DFT results

low-density non-crystalline InGaZnO4 (mass density 5.24 g/cm³), Ga atom (bonded to 5 O; to 4 O without the defect; 2.52 Å from the defect) at interstitial H (charge -1; as a hydroxyl; nearest metals Ga at 2.5 Å, Ga at 2.7 Å, In at 2.7 Å, Ga at 3.3 Å and Zn at 3.3 Å) | HSE06 on r2SCAN geometries (remark: such values missed their lab check; a learned potential made the glass; metals trap two of the electrons, and in HSE06 such forms are almost never as stable as charge +1; includes a lasting rearrangement of the glass) | C_Q (e²qQ/h) of ⁷¹Ga: -3.5 MHz
amorphous gallium zinc oxide with an atomic Ga:Zn ratio of 2:1, Ga atom (neighbours O at 1.82, 1.87, 1.88 and 2.26 Å; H at 1.79 Å; nearest metal Zn at 2.90 Å; 1.76 Å from the defect) at an O vacancy holding one H (charge +1; as H on metal; the missing O was bonded to 3 Ga; nearest metals Ga at 1.8 Å, Ga at 2.0 Å, Ga at 2.3 Å, Zn at 3.2 Å and Ga at 3.3 Å) | LAK on r2SCAN geometries (remark: such values missed their lab check; a learned potential made the glass; the sign means little, as η is near 1) | C_Q (e²qQ/h) of ⁷¹Ga: -17.2 MHz | electric field gradient asymmetry parameter: 0.99
amorphous indium gallium oxide with an atomic In:Ga ratio of 1:1, Ga atom (bonded to 5 O at 1.83 to 2.12 Å), non-defective cell, melt-quench realization 2 | r2SCAN with semicore states (remark: such values missed their lab check; a learned potential made the glass) | C_Q (e²qQ/h) of ⁷¹Ga: -26.3 MHz
amorphous In-Ga-Zn oxide (In:Ga:Zn = 1:4:1), Ga atom (bonded to 4 O at 1.83 to 1.89 Å), defect-free, quenched sample 1 | r2SCAN with semicore states (remark: such values missed their lab check; a learned potential made the glass) | C_Q (e²qQ/h) of ⁷¹Ga: -22.5 MHz
non-crystalline Ga2O3, Ga atom (bonded to 4 O; 3.58 Å from the defect) at interstitial H (charge +1; as a hydroxyl; nearest metals Ga at 2.4 Å, Ga at 2.5 Å, Ga at 2.6 Å, Ga at 2.7 Å and Ga at 3.2 Å) | LAK on r2SCAN geometries (remark: such values missed their lab check; a learned potential made the glass; the sign means little, as η is near 1) | C_Q (e²qQ/h) of ⁷¹Ga: -16.9 MHz
amorphous InGaZnO_x (In/Ga/Zn molar ratio 1/3/2), Ga atom (bonded to 4 O; 3.64 Å from the defect) at an O vacancy (charge 0; the missing O was bonded to 2 In, 1 Ga and 1 Zn; nearest metals In at 1.8 Å, In at 1.9 Å, Ga at 2.2 Å, Zn at 2.5 Å and Ga at 3.6 Å) | HSE06 on r2SCAN geometries (remark: such values missed their lab check; a learned potential made the glass) | C_Q (e²qQ/h) of ⁷¹Ga: 14.2 MHz
amorphous InGaZnO_x (In/Ga/Zn molar ratio 1/1/2), Ga atom (bonded to 4 O and 1 H; to 4 O without the defect; 1.78 Å from the defect) at an O vacancy holding one H (charge -1; as H on metal; the missing O was bonded to 2 Ga and 1 Zn; nearest metals In at 1.8 Å, Zn at 2.1 Å, Ga at 2.7 Å, In at 3.0 Å and Ga at 3.1 Å) | LAK on r2SCAN geometries (remark: such values missed their lab check; a learned potential made the glass; it may ionize in a larger cell; metals trap two of the electrons, and in HSE06 such forms are almost never as stable as charge +1) | C_Q (e²qQ/h) of ⁷¹Ga: 22.5 MHz
amorphous In-Ga-Zn oxide (In:Ga:Zn = 1:2:1), Ga atom (bonded to 5 O at 1.84 to 2.14 Å), defect-free, quenched sample 1 | HSE06 on r2SCAN geometries (remark: such values missed their lab check; a learned potential made the glass) | C_Q (e²qQ/h) of ⁷¹Ga: 15.6 MHz
amorphous In-Ga oxide (In:Ga = 1:2), Ga atom (bonded to 4 O at 1.80 to 1.88 Å), defect-free, quenched sample 2 | LAK on r2SCAN geometries (remark: such values missed their lab check; a learned potential made the glass; the sign means little, as η is near 1) | C_Q (e²qQ/h) of ⁷¹Ga: -12.0 MHz
amorphous InGaZnO_x (In/Ga/Zn molar ratio 2/3/1), Ga atom (neighbours O at 1.81, 1.87 and 1.87 Å; H at 1.60 Å; nearest metal Zn at 3.04 Å; 1.6 Å from the defect) at an O vacancy holding two H (charge +2; as one H on metal and a hydroxyl; the missing O was bonded to 2 In, 1 Ga and 1 Zn; nearest metals Ga at 1.8 Å, In at 2.2 Å, Zn at 2.5 Å, In at 2.5 Å and In at 3.6 Å) | HSE06 on r2SCAN geometries (remark: such values missed their lab check; a learned potential made the glass) | C_Q (e²qQ/h) of ⁷¹Ga: 14.9 MHz | electric field gradient asymmetry parameter: 0.78
amorphous gallium zinc oxide with an atomic Ga:Zn ratio of 5:1, Ga atom (bonded to 4 O; 3.34 Å from the defect) at an O vacancy (charge +2; the missing O was bonded to 2 Ga and 2 Zn; nearest metals Ga at 2.2 Å, Ga at 2.4 Å, Zn at 2.5 Å, Zn at 2.7 Å and Ga at 3.0 Å) | DFT (r2SCAN) (remark: such values missed their lab check; a learned potential made the glass; includes a lasting rearrangement of the glass) | C_Q (e²qQ/h) of ⁷¹Ga: 15.2 MHz | electric field gradient asymmetry parameter: 0.66